Computed values

Within DFT (r2SCAN), B2AlP2As (space group No. 119) (remark: doubtful) is found to have an electron effective mass m* of 0.35 m_0.
AlGa3TiO8 (space group Cm) was studied in DFT (r2SCAN) (remark: doubtful), where its electron effective mass m* equals 1.62 m_0.